Calculated properties

Formula  Space group  Theory  Lowest zone-center optical phonon frequency (negative if imaginary) [cm⁻¹]
CuGaCl$_4$  P2/m  PET-OMAD-S+D3(BJ) (machine-learned potential)  -34.08
L12 YIn$_3$  -  DFT (PBEsol)  94.71
InAl$_2$N$_2$As  Imm2  PET-OMAD-S (machine-learned potential)  96.83
CdMg$_4$S$_4$Te  R3m  MACE-MPA-0 (machine-learned potential)  27.81